Computed values

Formula & Symmetry & Case & Method & Result \\
\hline
(100) InBiGaAlSb$_{4}$ surface & I$\bar{4}$ & t$_{film}$ = 9.6 Å & DFT-PBEsol & mean distance to the nearest neighbour 2.732 Å; distance between the film's outermost nuclei 9.206 Å; shortest distance between two atoms 2.570 Å \\
WAl12 & Im-3 & (001) surface, 3.8 Å film & DFT-PBEsol & mean distance to the nearest neighbour 2.671 Å; distance between the film's outermost nuclei 2.716 Å; shortest distance between two atoms 2.661 Å \\
(100) GaAl$_{2}$N$_{2}$As surface & I$\bar{4}$m2 & t$_{film}$ = 10.1 Å & DFT (LDA) & mean distance to the nearest neighbour 1.970 Å; distance between the film's outermost nuclei 9.472 Å; shortest distance between two atoms 1.826 Å \\
HfTi2N3 & P-3m1 & (10-10) surface, 10.7 Å film & DFT-PBE & mean distance to the nearest neighbour 2.060 Å; distance between the film's outermost nuclei 9.480 Å; shortest distance between two atoms 1.962 Å \\
(010) ordered Ta$_{0.5}$Nb$_{0.5}$As$_{0.5}$P$_{0.5}$ surface & Imm2 & t$_{film}$ = 3.4 Å & DFT-PBE & mean distance to the nearest neighbour 2.460 Å; distance between the film's outermost nuclei 4.881 Å; shortest distance between two atoms 2.425 Å \\
(11$\bar{2}$0) Mg$_{4}$GaBi surface & R$\bar{3}$m & t$_{film}$ = 4.7 Å & DFT-PBEsol & mean distance to the nearest neighbour 2.703 Å; distance between the film's outermost nuclei 3.024 Å; shortest distance between two atoms 2.631 Å \\
TiWN & P3m1 & (11-20) surface, 4.5 Å film & DFT-PBEsol & mean distance to the nearest neighbour 1.983 Å; distance between the film's outermost nuclei 2.938 Å; shortest distance between two atoms 1.913 Å \\
Ir2P & - & (111) film, about 10 Å thick, with Ru for the outermost Ir & DFT-PBE & mean distance to the nearest neighbour 2.398 Å; height between the outermost atoms 7.894 Å; distance from a replaced site to the nearest atom of the rest of the film 2.399 Å \\